Simulation summary

[HSE06 hybrid DFT] LaScCu₂ (space group Fm3̄m) (remark: doubtful: it includes the strain energy of another functional's geometry): heat of formation = -0.14 eV atom⁻¹
[DFT (PBEsol)] ordered ZnSe₀.₁₂₅Te₀.₈₇₅ (space group P3m1), -1% biaxial strain parallel to (101̄0): calculated minimum direct energy gap = 0.697 eV
[DFT (PBEsol)] BaCdPb (space group P6₃/mmc) (remark: without LO-TO splitting): highest Γ-point phonon frequency = 128 cm-1
[HSE06 hybrid DFT] NbSi₄C₅ (space group I4̄): volume = 11.0 Å^3/atom